{"compound": "Zn2SnO4 (P4122) with Hf on 12.5% of the Zn sites (3.1×10²¹ cm⁻³)", "system": "periodic array of neutral dopants, site beside 6 O, at the undoped r2SCAN lattice, a competing form, site symmetry 2", "method": "r²SCAN", "remark": "not checked against measurements", "relative energy versus the ground-state form with site point symmetry 1 [eV]": 0.05, "mean NN distance d_NN of Hf [Å]": 2.074, "shortest bond length around Hf [Å]": 2.008, "largest first-shell Hf–neighbor separation [Å]": 2.126, "Hf off-centering distance [Å]": 0.01}
{"compound": "As-doped In2O3 (Ia-3, 9.5×10²⁰ cm⁻³, 3.12% of In sites substituted)", "system": "periodic array of neutral dopants, site beside 6 O, at the undoped r2SCAN lattice, third-lowest competing form, site symmetry 2", "method": "r²SCAN", "remark": "not checked against measurements", "relative energy versus the ground-state form with site point symmetry 1 [eV]": 0.10, "mean NN distance d_NN of As [Å]": 2.193, "shortest bond length around As [Å]": 1.916, "largest first-shell As–neighbor separation [Å]": 2.390, "As off-centering distance [Å]": 0.14}
{"compound": "α-Ga2O3 (R-3c) with Ti on 6.25% of the Ga sites (2.6×10²¹ cm⁻³)", "system": "periodic array of neutral dopants, at the undoped r2SCAN lattice, a competing form, site symmetry 3", "method": "r²SCAN", "remark": "not checked against measurements", "relative energy versus the ground-state form with site point symmetry 1 [eV]": 0.19, "mean NN distance d_NN of Ti [Å]": 2.034, "shortest bond length around Ti [Å]": 1.980, "largest first-shell Ti–neighbor separation [Å]": 2.089, "Ti off-centering distance [Å]": 0.02, "net magnetic moment per dopant [Bohr magnetons]": 0.95}